First-principles data

Compound	Space group	Theory	Density ρ [g/cm^3]	Mean nearest-neighbor separation [Å]	a-axis lattice constant [Å]	Mean bond length between the Cu site and its 12 nearest neighbours [Å]
L12 Cu<sub>3</sub>Al	Pm-3m	GGA-PBEsol	7.516	2.571	3.636	2.571